{"formula": "L11 CuPt", "sg": "R-3m", "case": "on the lattice of NiPt", "xc": "DFT (PBE)", "⟨dNN⟩ [angstrom]": 2.641, "avg. NN distance at the Cu site (12 neighbors) [angstrom]": 2.678}
{"formula": "Pd2PtTiGe2", "sg": "No. 10", "case": "on the lattice of ZrPtPd2Ge2", "xc": "DFT (PBE)", "⟨dNN⟩ [angstrom]": 2.658, "avg. NN distance at the Ti site (11 neighbors) [angstrom]": 2.857}
{"formula": "WTi2VO8", "sg": "C2/m", "case": "+1% biaxial strain in the (010) plane, other dimensions held", "xc": "DFT (PBE)", "⟨dNN⟩ [angstrom]": 1.965, "shortest O nearest-neighbour distance [angstrom]": 1.942, "d_max from O to its first coordination shell [angstrom]": 2.051}
{"formula": "Al8Cu4Y", "sg": "No. 139", "case": "+3% uniaxial strain along [110], other dimensions held", "xc": "DFT (PBE)", "⟨dNN⟩ [angstrom]": 2.660, "shortest Al nearest-neighbour distance [angstrom]": 2.589, "d_max from Al to its first coordination shell [angstrom]": 3.219}
{"formula": "CoFeLu2C2", "sg": "No. 47", "case": "+2.4% biaxial strain in the (100) plane, other dimensions held", "xc": "DFT (PBEsol)", "⟨dNN⟩ [angstrom]": 2.018, "shortest Fe nearest-neighbour distance [angstrom]": 1.845, "d_max from Fe to its first coordination shell [angstrom]": 1.845}
{"formula": "orthorhombic ZnSiN2", "sg": "Pna21", "case": "-3% uniaxial strain along [001], other dimensions held", "xc": "DFT (PBEsol)", "⟨dNN⟩ [angstrom]": 1.803, "shortest Zn nearest-neighbour distance [angstrom]": 1.998, "d_max from Zn to its first coordination shell [angstrom]": 2.023}
{"formula": "Au3Pd2Pt2Rh", "sg": "No. 10", "case": "-3% biaxial strain in the (001) plane, other dimensions held", "xc": "DFT (PBE)", "⟨dNN⟩ [angstrom]": 2.737, "shortest Au nearest-neighbour distance [angstrom]": 2.743, "d_max from Au to its first coordination shell [angstrom]": 2.885}
{"formula": "Pb2MgS2Se", "sg": "No. 44", "case": "+1.5% biaxial strain in the (100) plane, other dimensions held", "xc": "DFT (PBE)", "⟨dNN⟩ [angstrom]": 2.791, "shortest Pb nearest-neighbour distance [angstrom]": 2.893, "d_max from Pb to its first coordination shell [angstrom]": 3.191}